First-principles data

| crystal | functional | remark | highest occupied level vs. bulk VBM [eV] | lowest unoccupied state energy referenced to the bulk conduction-band minimum [eV] |
|---|---|---|---|---|
| Σ = 3 (110)/(114) asymmetrical tilt boundary about [1-10] in silicon with the diamond cubic structure | PBEsol | from thin grains and few k-points, so it can be tenths of an eV off; may depend on the cell's size | 0.04 | -0.06 |